RPBE//r2SCAN+rVV10 gives the etch step *MoO + *O → MoO2(g) (the Mo is an adatom, and takes O from the terrace) on Mo(110) at a terrace loading of 0.9 O/nm² (surface area of 1.12 nm² per cell) (remark: not checked against measurements; its electronic state is in doubt; other bonds change too) a reaction energy to the adsorbed products, before desorption of 0.09 eV.

LAK on r2SCAN geometries gives an O atom (bonded to 3 Ga; 2.68 Å from the defect) at interstitial H (charge -1; as H on metal; nearest metals Ga at 1.5 Å, Ga at 2.9 Å, Ga at 2.9 Å, Ga at 3.0 Å and Ga at 3.0 Å) in Ga2O3 (amorphous) (remark: such values missed their lab check; a learned potential made the glass; usually not the lowest form at this charge; includes a lasting rearrangement of the glass) a nuclear quadrupole coupling constant C_Q of ¹⁷O of 5.38 MHz.

PBEsol on rescaled RPBE geometries predicts that B in an interstitial position in Co (cobalt) in P63/mmc (ferromagnetic, most stable site, B next to 6 Co, B taken from α-rhombohedral B) (remark: the same calculation in RPBE missed its lab check on heats of solution) has an E_sol (no ZPE) of 0.63 eV.

r2SCAN on r2SCAN+rVV10 geometries predicts that one Xe atom in non-crystalline SiO2 with 1 mol of OH per 6 mol of Si (simulation cell Si36O75H6) (at the bottleneck of one simulation cell, within a ring of 10 Si and 10 O, centered 2.01 Å from the nearest atom of the unperturbed glass, shortest contact Xe···O 2.88 Å) (remark: not checked against measurements; the glass is a bond-switching model) has a percolation barrier for permeation through the glass, measured from the free gas of 2.22 eV and a diffusion barrier (highest point on the lowest-barrier path through the glass, relative to the lowest-energy site) of 2.31 eV.

r2SCAN+rVV10 predicts that the reaction MoO2Cl2 → MoO2Cl* + Cl* on a-HfO2 (6.7 OH/nm²) (A = 1.19 nm² per cell) (remark: one patch of a glass that a learned potential made; other bonds change too; the saddle may be that of another motion) has a d_TS(Mo–O) of the bond formed in the reaction of 1.78 angstrom, a d_TS(Cl–Hf) of the bond formed in the reaction of 2.58 angstrom, a Mo–Cl separation at the saddle point for the bond that breaks of 3.08 angstrom and a lower bound on the imaginary frequency of the transition state of 218 cm^-1.

r2SCAN on r2SCAN+rVV10 geometries predicts that a C atom (bonded to 2 H, C and Al; one of 2 alike) of intact adsorbed AlEt3 on bare C54-phase TiSi2(001) (adsorbate coverage of 0.64 per nm²) (remark: the thin slab distorts; the surface is metastable, as it has a lower form) has a net Bader charge of the carbon atom in the ground state of -0.61 e, a final-state partial charge on C from Bader analysis, including the charge of the core hole of -1.29 e, a screening electrons gained by the adsorbate with the core hole (Bader count, which overstates charge transfer) of 0.38 and a full span of initial-state C 1s XPS shifts within the set of like atoms (highest − lowest) of 0.15 eV.

HSE predicts that a vacancy of Ti next to interstitial H in anatase TiO2 in I41/amd (in its lowest form at each charge) (remark: not checked against measurements) has a relaxation volume for q = -3, E_F at the VBM of 4.0 Å^3, a charge-state -3 relaxation volume, Fermi level pinned to the conduction band edge of 4.6 Å^3, a formation energy shift per percent of tensile biaxial (001) strain, q = -3, at E_F = E_V of -262 meV/%, a lowest slope of formation energy vs. tensile strain among defect orientations, uniaxial stress along [100], charge -3, Fermi level at the valence band maximum of -107 meV/% and a formation energy change per unit tensile strain under [100] uniaxial stress, highest value over orientations, q = -3, E_F at the valence band maximum of -101 meV/%.

transition-state theory on optB88-vdW//r2SCAN+rVV10 predicts that the reaction [C4H7O2]* + Mo(CO)6 → [C4H7O2]Mo(CO)5* + CO at a full inhibitor layer of butanoic acid (bound by nPrCOOH + OH* → C4H7O2* + H2O; 4.5 per nm²) on amorphous Al2O3 with 7.2 OH per nm² (1.11 nm² cell, gas at 10 Pa) (remark: not checked against measurements; one patch of a glass that a learned potential made; the slab has a lower form; with estimated vibrations) has an Arrhenius activation energy of the reaction from the adsorbed state at 250 °C of 1.58 eV, a decadic logarithm of the rate coefficient in s⁻¹ for reaction out of the adsorbed state at 250 °C of -3.0, a log10(k_rev/s⁻¹) at 250 °C of 10.3 and a log10 γ (γ = reaction probability per collision) at 250 °C of -14.3.

ωB97M-V//ωB97X-D3(BJ) gives the gas-phase dissociation SiCpMe2⁺ → SiCpMe⁺ + CH3 (remark: not checked against measurements) a dissociation energy D_0 of 3.78 eV.

HSE06 on r2SCAN geometries gives an O atom (bonded to 1 In and 2 Ga; to 3 Ga without the defect; 3.50 Å from the defect) at an O vacancy (charge 0; the missing O was bonded to 3 Ga; nearest metals Ga at 1.7 Å, Ga at 1.9 Å, Ga at 2.4 Å, Ga at 2.8 Å and Zn at 3.3 Å) in amorphous InGaZnO4 (cooled at 3 K/ps) (remark: such values missed their lab check; a learned potential made the glass) a nuclear quadrupole coupling constant C_Q of ¹⁷O of 4.93 MHz.

harmonic transition-state theory on optB88-vdW//rev-vdW-DF2 gives the reaction Ni(CH2CHCH2)(Cp)* → Ni(Cp)* + CH2CHCH2* on Ni(111) (remark: the same calculation in rev-vdW-DF2 missed its lab check on barriers; the path may rise further; only an estimate, as no saddle converged) a lg(k_fwd/s⁻¹) at 200 °C of 5.7, a lg(k_fwd/s⁻¹) at 300 °C of 6.8, a lg(k_fwd/s⁻¹) at 400 °C of 7.5, a log10 k_b (s⁻¹ per site, unit coverages) at 300 °C of -6.2 and a reactive sticking coefficient at 300 °C (log10) of -1.2.

r²SCAN predicts that carbon interstitial in an asymmetric Σ27 CSL boundary of fcc copper, misorientation angle 35.4°, boundary planes (1 -4 1)/(-11 -4 5) (MLFF-screened site, rank 47 out of 65 counting from the most stable, areal solute concentration 1.23 atoms/nm²) has a nearest-neighbour C–Cu spacing (minimum) of 1.96 angstrom, a Bader-analysis charge state of the carbon solute (negative = electrons gained) of -0.93 e and a Voronoi polyhedron volume of the C impurity of 8.8 Å^3.

ωB97M-V//PBE0-D3(BJ) in PySCF predicts that the gas-phase reaction dmbd → CH3C(CH2)CCH2 + CH3 (dmbd: 2,3-dimethylbutadiene) has a reaction enthalpy at 298 K of 382.4 kJ mol⁻¹.

r²SCAN predicts that an In atom (bonded to 5 O; 3.95 Å from the defect) at interstitial H (charge -1; as a hydroxyl; nearest metals Ga at 2.5 Å, Ga at 2.6 Å, Zn at 2.6 Å, In at 2.8 Å and Ga at 2.8 Å) in a-InGaZnO (In:Ga:Zn = 1:2:1) (remark: not checked against measurements; a learned potential made the glass; it may ionize in a larger cell; metals trap two of the electrons, and in HSE06 such forms are almost never as stable as charge +1; without the cell's charged background, about 0.2 eV higher per unit of positive charge; with the core hole its sign may differ) has an initial-state In 1s core-level shift (CLS) from the mean In binding energy in the defect-free film of 0.04 eV and an initial-state In 1s core-level binding energy shift relative to the same atom in the defect-free structure of 0.01 eV.

HSE06 ΔSCF on r2SCAN+rVV10 geometries gives a C atom (in C4F6, which has no bond to the surface; bonded to F and 2 C; one of 2 alike) of reacted octafluorocyclobutane (split into C4F6 (with no bond to the surface) and 2 × F (on Si)) on bare Si(100) slab with p(2×2) dimer buckling (adsorbate coverage of 0.85 per nm²) (remark: not checked against measurements; other products may be lower; less sure, as electrons probably drifted into a level that the hole pulls down) a core-level C 1s binding-energy shift (relative to C bonded to 2 F and 2 C in gaseous C4F8) of -3.70 eV.

r2SCAN+rVV10//rev-vdW-DF2 predicts that C2H4 adsorbed on Si-terminated MnP-type RhSi(011) (axes b < a < c) (remark: the same calculation in rev-vdW-DF2 missed its lab check) has an E_ad (negative = bound) of -1.18 eV and a formation energy ΔE_f with respect to gaseous CH4 and H2 of 1.43 eV.